DFT results

Compound, Space group, Theory, Volume [Å³/atom]
Cs2Cu2HfSe4, C222, PBEsol, 27.4
ordered Mg0.4Hg0.6Te, I-4m2, WC, 33.7